Simulation summary

We ran r2SCAN+U+rVV10 on KMnBr₃ in Pnma, #62 and found that its mass per unit volume is 3.95 g cm⁻³ and its E_compound − E_competing phases is -18 meV/atom. Measurements on KMnBr3 (Pnma) find a density of 3.87 g/cm³ (NH4CdCl3 type, powder, X-ray).

We ran r2SCAN+U+rVV10 on NiMn2VO6 in P1 (remark: the magnetic order is undecided) and found that its net magnetization is 0.50 Bohr magnetons per atom.

When KMg(CO₃)F in P6̄c2, #188 is calculated with HSE06 hybrid DFT, the enthalpy of formation is -2.35 eV per atom.

When BaCdOS in Cmcm, #63 is calculated with r2SCAN meta-GGA, the theoretical direct gap E_g^dir is 2.21 eV.

When Li₃Fe₅S₈ in P1, #1 is calculated with r2SCAN meta-GGA, the maximum local magnetic moment is 3.44 Bohr magnetons, the J_s is 0.11 T and the E(lowest non-FM order) − E(FM) is -314 meV per magnetic atom.

We ran r2SCAN+rVV10 on RbAu in Pm-3m and found that its mass per unit volume is 7.17 g cm⁻³, its E_compound − E_competing phases is 20 meV/atom and its E_coh is 2.56 eV per atom. In the lab, it shows a density of 6.78 g/cm³ (CsCl type).

When Hg2CdSe2Cl2 in Ibam (no spin) is calculated with DFT (PBE), the enthalpy of formation is -0.57 eV per atom.

We ran r2SCAN meta-GGA on Ta2Be2CN2 in R-3m and found that its net magnetization is 0.00 Bohr magnetons per atom.

When AgPbSF in P4bm, #100 is calculated with r2SCAN+rVV10, the mass per unit volume is 8.09 g cm⁻³, the E_compound − E_competing phases is -1 meV/atom and the E_coh is 3.74 eV per atom.

When hexagonal La2O2S in P-3m1 is calculated with DFT (PBE), the net magnetization is 0.00 Bohr magnetons per atom.

We ran r2SCAN+U on NaFeCr₂O₈ in C2/m, #12 and found that its theoretical band-gap energy is 2.18 eV.

We ran DFT (PBE) on Ge₃Sb₄O₁₂ in R3, #146 and found that its mass per unit volume is 2.75 g cm⁻³, its E_compound − E_competing phases is 49 meV/atom and its E_coh is 4.54 eV per atom.